Computed values

| crystal | space group | system | method | average Mössbauer isomer shift (IS) referenced to InSb [mm/s] |
|---|---|---|---|---|
| Zr4Ti2C3Sb3 | C2/c | 121Sb Mössbauer spectroscopy | r2SCAN | 0.15 |